DFT results

Q: What does r2SCAN-D4//PBE0-D3(BJ) give for the gas-phase reaction AlEt3 → AlEt2 + Et (remark: not checked against measurements)?
A: The BDE_298 is 290.0 kJ/mol.

Q: What does ωB97M(2)//PBE0-D3(BJ) give for the gas-phase reaction ZnClI → ZnI + Cl?
A: The BDE_298 is 422.7 kJ/mol.

Task: estimate the ωB97M-V//PBE0-D3(BJ) result for the gas-phase reaction Zn(dmae)2 → Zn(dmae) + dmae (dmae: 2-dimethylaminoethoxo) (remark: not checked against measurements; unsure, as CCSD(T) disagrees).
Answer: BDE_298 412.9 kJ/mol, ΔG_rxn at 298 K and 1 bar 347 kJ/mol, ΔG_rxn at 500 K and 1 bar 299 kJ/mol and ΔG_rxn at 700 K and 1 bar 253 kJ/mol

Task: estimate the ωB97M(2)//PBE0-D3(BJ) result for the gas-phase reaction Ru(iPr-amd)3 → Ru(iPr-amd)2 + iPr-amd (iPr-amd: N,N'-diisopropylacetamidinato) (remark: not checked against measurements).
Answer: BDE_298 329.6 kJ/mol

Task: estimate the ωB97M(2)//PBE0-D3(BJ) result for the gas-phase reaction Sc(acnac)3 → Sc(acnac)2 + acnac (acnac: 4-methylamino-3-penten-2-onato) (remark: not checked against measurements; the functionals disagree widely).
Answer: BDE_298 478.0 kJ/mol

Q: What does CCSD(T)//PBE0-D3(BJ) give for the gas-phase reaction CH3Cl → CH3 + Cl?
A: The BDE_298 is 342.1 kJ/mol.

Task: estimate the PBE0-D3(BJ) result for the gas-phase reaction FeCpH(CO)2 → FeCp(CO)2 + H (remark: not checked against measurements).
Answer: BDE_298 245.9 kJ/mol and ΔrS(298 K, 1 bar) 126 J/(mol K)

Q: What does ωB97M(2)//PBE0-D3(BJ) give for the gas-phase reaction Si(OH)(OtBu)3 → Si(OH)(OtBu)2 + OtBu (remark: not checked against measurements)?
A: The BDE_298 is 531.1 kJ/mol.

Q: What does r2SCAN-D4//PBE0-D3(BJ) give for the gas-phase reaction Ga(nacnac)3 → Ga(nacnac)2 + nacnac (nacnac: N,N'-dimethyl-2,4-pentanediiminato) (remark: not checked against measurements; the program warned about an electronic state)?
A: The BDE_298 is 256.4 kJ/mol.

Task: estimate the PBE0-D3(BJ) result for the gas-phase reaction ZrCp(NEt2)3 → ZrCp(NEt2)2 + NEt2 (remark: not checked against measurements).
Answer: BDE_298 321.6 kJ/mol and ΔrS(298 K, 1 bar) 225 J/(mol K)

Task: estimate the PBE0-D3(BJ) result for the gas-phase reaction RuCpH(CO)2 → RuCpH(CO) + CO (remark: this method missed its lab check).
Answer: BDE_298 257.6 kJ/mol and ΔrS(298 K, 1 bar) 164 J/(mol K)

Task: estimate the r2SCAN-D4//PBE0-D3(BJ) result for the gas-phase reaction AsI2 → AsI + I.
Answer: BDE_298 197.6 kJ/mol

Task: estimate the PBE0-D3(BJ) result for the gas-phase reaction ScBr3 → ScBr2 + Br (remark: not checked against measurements).
Answer: BDE_298 422.6 kJ/mol and ΔrS(298 K, 1 bar) 138 J/(mol K)

Q: What does ωB97M(2)//PBE0-D3(BJ) give for the gas-phase reaction SbCl3(thf) → SbCl3 + THF (thf: tetrahydrofuran) (remark: not checked against measurements; a ligand is only loosely held)?
A: The BDE_298 is 42.6 kJ/mol.

Q: What does PBE0-D3(BJ) give for the gas-phase reaction Ru(CO)4(SMe2) → Ru(CO)4 + Me2S (remark: this method missed its lab check)?
A: The BDE_298 is 115.2 kJ/mol and the ΔrS(298 K, 1 bar) is 171 J/(mol K).

Task: estimate the ωB97M(2)//PBE0-D3(BJ) result for the gas-phase reaction HfF4(OH2) → HfF4 + H2O (remark: not checked against measurements).
Answer: BDE_298 73.2 kJ/mol

Q: What does CCSD(T)//PBE0-D3(BJ) give for the gas-phase reaction GeCl2(NHMe2) → GeCl2 + HNMe2 (remark: not checked against measurements)?
A: The BDE_298 is 113.7 kJ/mol.

Q: What does r2SCAN-D4//PBE0-D3(BJ) give for the gas-phase reaction VF4 → VF3 + F?
A: The BDE_298 is 489.7 kJ/mol.

Task: estimate the r2SCAN-D4//PBE0-D3(BJ) result for the gas-phase reaction InCl2(hfac) → InCl2 + hfac (hfac: hexafluoroacetylacetonato) (remark: not checked against measurements).
Answer: BDE_298 356.5 kJ/mol

Q: What does PBE0-D3(BJ) give for the gas-phase reaction Cu(hfac)2(OH2) → Cu(hfac)2 + H2O (hfac: hexafluoroacetylacetonato) (remark: this method missed its lab check)?
A: The BDE_298 is 32.9 kJ/mol and the ΔrS(298 K, 1 bar) is 112 J/(mol K).

Q: What does CCSD(T)//PBE0-D3(BJ) give for the gas-phase reaction AlEtCl2 → AlCl2 + Et (remark: not checked against measurements)?
A: The BDE_298 is 327.1 kJ/mol.

Q: What does ωB97M(2)//PBE0-D3(BJ) give for the gas-phase reaction Ti(CH2SiMe3)Cl3 → TiCl3 + CH2SiMe3?
A: The BDE_298 is 241.9 kJ/mol.

Q: What does CCSD(T)//PBE0-D3(BJ) give for the gas-phase reaction HfCl → Hf + Cl (remark: not checked against measurements; spin-orbit coupling is treated only roughly)?
A: The BDE_298 is 472.5 kJ/mol.

Task: estimate the PBE0-D3(BJ) result for the gas-phase reaction In(iPr-fmd)3 → In(iPr-fmd)2 + iPr-fmd (iPr-fmd: N,N'-diisopropylformamidinato) (remark: not checked against measurements).
Answer: BDE_298 331.7 kJ/mol and ΔrS(298 K, 1 bar) 254 J/(mol K)